Calculated properties

Al6Sr5 in #187 / r2SCAN / C11 70.1 GPa / C12 18.6 GPa / C13 19.7 GPa / C33 72.8 GPa / C44 17.5 GPa
ZnPdLaGe2 in #119 / r2SCAN / hyperbolic bandwidth 0.01 eV / avg. Im ε_inter for λ from 800 to 2500 nm 27
Ti3Pt4As4 in I-42m / r2SCAN / effective mass of electrons in the (001) plane 0.80 m_0 / electron effective mass along [001] 0.84 m_0
CaMgIr4 in F-43m / r2SCAN / real part of the dielectric constant at a wavelength of 633 nm -16 / imaginary part of the relative permittivity at 633 nm 41
BiOF in Pnma / r²SCAN+rVV10 / C44 20.6 GPa / C55 31.4 GPa / C66 54.2 GPa
ordered Cs2Te0.5Se0.5 in #123 / r²SCAN+rVV10 / energy above the ground-state hull 25 meV atom⁻¹ / cohesive energy (E_coh) 2.65 eV atom⁻¹ / mass per unit volume 3.85 g/cc / formation energy with SOC -1.262 eV atom⁻¹
SnIn2Pd2RhLa3 in #38 / r2SCAN / volume-specific absorption cross-section σ_abs/V of a small sphere in H₂O (400–700 nm) 17 μm²/μm³ / volume-specific absorption cross-section σ_abs/V of a small sphere in H₂O (700–1350 nm) 6.3 μm²/μm³
Ru2MgSr6O12 in #12 / r2SCAN / C44 67.3 GPa / C55 67.5 GPa / C66 84.0 GPa / C15 -0.1 GPa / C25 -0.7 GPa / C35 0.1 GPa
ordered LaRh2Ga1.5Al0.5 in #115 / r2SCAN / mean atoms-in-molecules (AIM) basin volume for La 21.2 Å^3 / mean atoms-in-molecules (AIM) basin volume for Rh 22.9 Å^3 / mean atoms-in-molecules (AIM) basin volume for Ga 15.0 Å^3 / mean atoms-in-molecules (AIM) basin volume for Al 9.1 Å^3
In3PtMg3Ge2 in #189 / r2SCAN / 5d-projected electron count per Pt site in the occupied bands 9.1 / occupied Pt 5d band center relative to the Fermi level -3.85 eV / 5s-projected electron count per In site in the occupied bands 1.2 / occupied In 5s band center relative to the Fermi level -6.26 eV / 5p-projected electron count per In site in the occupied bands 2.4 / occupied In 5p band center relative to the Fermi level -4.00 eV
CsAtF2 in R-3m / r2SCAN / 5p-projected electron count per Cs site in the occupied bands 6.0 / barycentre of the filled part of the Cs 5p band referenced to the valence band edge Ev -6.91 eV / 6p-projected electron count per At site in the occupied bands 4.4 / barycentre of the filled part of the At 6p band referenced to the valence band edge Ev -1.11 eV / 2p-projected electron count per F site in the occupied bands 5.6 / barycentre of the filled part of the F 2p band referenced to the valence band edge Ev -3.63 eV
Mo2Ti2C3 in #12 / r2SCAN / volume-specific absorption cross-section σ_abs/V of a small sphere in H₂O (400–700 nm) 14 μm²/μm³ / volume-specific absorption cross-section σ_abs/V of a small sphere in H₂O (700–1350 nm) 4.9 μm²/μm³
In2Ni6N in #123 / r2SCAN / electronic density of states at the Fermi level N(EF) 0.70 per eV per atom
W2Gd2O7 in #88 / r²SCAN+U / molecular-field ordering temperature 139 K / Curie–Weiss temperature 5.7 K
Pd7Sr3Sb2 in #10 / r2SCAN / volume-specific absorption cross-section σ_abs/V of a small sphere in H₂O (400–700 nm) 22 μm²/μm³ / volume-specific absorption cross-section σ_abs/V of a small sphere in H₂O (700–1350 nm) 7.7 μm²/μm³
ordered HfGa1.5Al0.5 in #65 / r2SCAN / unscreened free-carrier plasma energy ħω_p 4.50 eV / lowest principal unscreened plasma frequency 3.67 eV / energy of the lowest plasmon mode 16.32 eV / percentage of solar radiation absorbed by an opaque slab 42 % / VLT (10 nm film) 19 % / hyperbolic bandwidth 0.00 eV